Simulation summary

Formula	Theory	Remark	Result
rhombohedral BaGeF6(10-10) on top of cubic Bi4Si3O12(100)	r²SCAN+rVV10	-	work of separation 0.546 J/m²; shortest distance across 2.45 Å; interface dipole 0.565 eV
orthorhombic ZrTe5(021) on top of tetragonal BAsO4(100)	r²SCAN+rVV10	-	shortest distance across 2.13 Å; interface dipole -1.23 eV
orthorhombic Cu2SnTe3(010) on top of monoclinic NbSb2(20-1), coincidence cell 4	r²SCAN+rVV10	-	work of separation 0.601 J/m²; shortest distance across 2.57 Å; contact potential -0.319 eV
rhombohedral CuInO2(11-20) on top of cubic PbTiO3(110), coincidence cell 2	r²SCAN+rVV10	-	work of separation 1.48 J/m²; shortest distance across 2.06 Å; interface dipole 0.843 eV
WS2/ZrSe3 vdW heterojunction	HSE06 with r²SCAN's spin-orbit shift	-	theoretical lower sheet's gap 1.22 eV; theoretical upper sheet's gap 2.04 eV
film of MnTa on HfO2	r²SCAN with HSE06 band edges	a learned potential made the glass; doubtful	hole barrier 4.03 eV
orthorhombic ScAlN2(010) [wurtzite (10-10)] on a tetragonal SnO2(110) substrate, coincidence cell 4	r²SCAN+rVV10 with HSE06 band edges	-	valence offset (film less substrate) 2.31 eV; conduction offset (film less substrate) 3.67 eV
YSb on Ga2AsSb(001)	r²SCAN with HSE06 band edges	this method failed a lab check: a barrier's change between two contacts on one III–V crystal; this method failed a lab check: a barrier's change between two nitrides or other such compounds on Si or Ge	electron barrier 0.332 eV; hole barrier 0.0795 eV
cubic Lu2Ti2O7(110) on top of tetragonal SnO2(110)	r²SCAN+rVV10	-	work of separation 0.947 J/m²; shortest distance across 2.01 Å; interface dipole -1.48 eV
Pm-3m MgAu(110) on R-3c InF3(0001)	r²SCAN+rVV10	-	shortest distance across 1.86 Å; interface dipole -0.737 eV
LaOCl on MoTeSe	r²SCAN+rVV10 with HSE06 band edges	this method failed a lab check: barrier for holes	hole barrier from the lower sheet into the upper 2.30 eV
cubic Pd(110) on top of orthorhombic Si2N2O(110), coincidence cell 3	r²SCAN+rVV10	-	shortest distance across 2.02 Å; interface dipole -0.927 eV
P4132 Ta3Al2C(100) on Fm-3m CaO(100)	r²SCAN+rVV10	-	shortest distance across 1.89 Å; interface dipole 3.17 eV
P4mm BaTiO3(100) on Fm-3m CaS(100)	r²SCAN+rVV10 with HSE06 band edges	-	valence offset (film less substrate) -1.70 eV; conduction offset (film less substrate) -1.82 eV
Gd on AlP(110)	r2SCAN	-	interface energy -2.22 J/m²
Au on InAlP2(001)	r2SCAN	-	interface energy 0.392 J/m²